Computed values

compound & symmetry & functional & remark & result & measured \\
\hline
Ti3VO8 & Immm & WC & doubtful & electronic DOS in a window of about ±0.4 eV centered on the Fermi energy 0.282 states/eV per atom; spin polarisation near the Fermi level 88.42 % & - \\
FeAl & Pm-3m & MACE-MPA-0 (machine-learned potential) & - & bulk elastic modulus 140 GPa & bulk modulus = 152 GPa (B2) \\